First-principles data

PBEsol gives C-site B in rhombohedral HfNbCN [R3m, #160] (doped at 1 in 7, biaxially strained by +1.5% in the (0001) plane) a lattice constant a of 3.211 Å, a lattice constant c of 15.47 Å, a mean distance from the doped site to its 6 nearest neighbours of 2.267 Å and a change in volume per atom of 0.387 %.
PBE0@PBE gives the monoclinic ordered Hf₀.₅Zr₀.₅O₂ (010) surface [P2₁/m, #11] (film thickness 3.6 Å) an ionization energy of 7.79 eV.
HSE06 gives Si substituting for Ga (site 1 of 3) in Ga3Al5N8 [P3m1] (16.7% Si) a theoretical widest gap near the Fermi level of 2.255 eV and a theoretical gap between filled and empty levels of 0.000 eV.
PBE predicts that the (010) surface of Sn2Si3CGe4 [Imm2] (6.0 Å film) has a density of states within about 0.2 eV of the Fermi level of 0.402 states/eV per atom.
optB88-vdW gives In6AsP2Sb3 [P31m] an energy of mixing from In2PSb and In2AsSb in the P3m1 structure of -0.995 meV/atom.
PBEsol predicts that the hexagonal AuAg₃ (0001) surface [P6₃/mmc, #194] (film thickness 7.0 Å) has a work function of 4.86 eV.
PET-OMat-S (machine-learned potential) gives tetragonal CoAgAl₂ [P4/mmm, #123] a bulk modulus of 116 GPa.
r²SCAN gives S-site P in orthorhombic MgBe₄SSe₄ [Imm2, #44] (substitution level 1/5) a lattice constant a of 3.694 Å, a lattice constant b of 3.683 Å, a lattice constant c of 26.85 Å, a mean distance from the doped site to its 4 nearest neighbours of 2.341 Å and a change in volume per atom of 0.285 %.
PBE gives a neutral Co vacancy in CoPd3 [Pm-3m] (32-atom cell) a density of states within about 0.4 eV of the Fermi level of 1.409 states/eV per atom, a spin polarisation near the Fermi level of -56.81 %, a net spin moment of the cell of 22.87 μB and a largest spin moment on one atom of 2.120 μB.
HSE06@PBE predicts that a (110) slab of cubic diamond (carbon) (H-terminated 15.1 Å slab) has an electron affinity of 0.83 eV.
PET-MAD-S 1.6 (machine-learned potential) predicts that the hexagonal MoRu (112̄0) surface [P6̄m2, #187] (film thickness 6.9 Å) has a surface energy of 2.90 J/m².
MACE-MPA-0 (machine-learned potential) predicts that orthorhombic TaNb₃Se₁₆I₂ [I222, #23] has a highest zone-centre vibration of the computed cell of 277.8 cm⁻¹ and an energy of mixing from Ta2Se8I and Nb2Se8I in the I422 structure of -1.914 meV/atom.
revPBE+D3(BJ) gives the CaC2-type lutetium dicarbide (100) surface (film thickness 5.3 Å) a density of states within about 0.2 eV of the Fermi level of 0.314 states/eV per atom.
MACE-MPA-0 (machine-learned potential) predicts that P-site Se in cubic ordered SnAs₀.₇₅P₀.₂₅ [Pm3̄m, #221] (substitution level 1/4) has a substitution energy of -0.96 eV.
rigid-ion Morse (force field) predicts that orthorhombic Mg₂ZnSiO₅ [Cmme, #67] has a bulk modulus of 150 GPa.
PBE predicts that the δ′-dititanium nitride (110) surface (film thickness 5.9 Å) has a work function of 3.29 eV.
PBEsol predicts that the monoclinic ordered W₀.₅Mo₀.₅Si₂ (100) surface [C2/m, #12] (film thickness 3.9 Å) (remark: doubtful: it includes the strain energy of another functional's geometry) has a surface energy of 2.67 J/m².
PBE gives LaTaO4 [Cmc21] a formation energy of -3.26 eV per atom.
PBEsol predicts that the trigonal TiCuAl₃ (112̄0) surface [P3m1, #156] (film thickness 8.3 Å) has a density of states within about 0.2 eV of the Fermi level of 0.774 states/eV per atom.
PBEsol gives a film with its surfaces parallel to the (100) planes of PdNi₅ (slab thickness ca. 8 Å, Miller indices {110} in the underlying cubic lattice, Mn substitution at the outermost Ni positions) a magnetic moment of 1.72 μB per atom.
PBEsol predicts that rhombohedral GeCSi₆ [R3, #146] has a density of states within about 0.4 eV of the Fermi level of 0.134 states/eV per atom.
PBEsol predicts that trigonal In₃P₂As [P3m1, #156] has a formation energy of -0.20 eV per atom.
HSE06+D3(BJ)-ATM gives the chalcopyrite silver gallium sulfide (110) surface [I4̄2d, #122] (film thickness 10.2 Å) an electron affinity of 4.03 eV.
PBE predicts that Zn6S5Se [P3m1] has a lattice constant a of 3.884 Å and a lattice constant c of 19.06 Å.
PBEsol predicts that hexagonal GeSb2Te4 [R-3m] (remark: doubtful: it includes the strain energy of another functional's geometry) has a formation energy of -0.02 eV per atom. Measurements on it find a formation enthalpy of -79.14 kJ/mol (layered tetradymite-like, 298 K, silver-saturated, extrapolated from 455-505 K, EMF of galvanic cells).
rSCAN predicts that rhombohedral NaLiTaNbO₆ [R3, #146] (remark: doubtful: it includes the strain energy of another functional's geometry) has an energy of mixing from Li2TaNbO6 and Na2TaNbO6 in the R3 structure of 16.98 meV/atom.
r²SCAN gives the ferroelectric lithium niobate (112̄0) surface (film thickness 10.3 Å) a surface energy of 1.20 J/m².
MACE-MPA-0+D3(BJ) (machine-learned potential) gives Mg6SiSnGe [Imm2] a bulk modulus of 57 GPa.
r2SCAN+rVV10 predicts that trigonal TiCuAl [P3m1, #156] has a formation energy of -0.05 eV per atom.
PBE gives rhombohedral Tl₃GaAl₄ [R3̄m, #166] (remark: doubtful: it includes the strain energy of another functional's geometry) an energy of mixing from GaAl and TlAl in the R-3m structure of 42.34 meV/atom.
r²SCAN predicts that Si-site Ga (site 6 of 7) in trigonal Ge₅Si₇ [P3m1, #156] (substitution level 1/21) (remark: doubtful) has a net spin moment of the cell of 0.294 μB and a largest spin moment on one atom of 0.015 μB.
PBEsol gives the tetragonal WGeSi (100) surface [I4mm, #107] (film thickness 8.1 Å) a density of states within about 0.2 eV of the Fermi level of 0.546 states/eV per atom.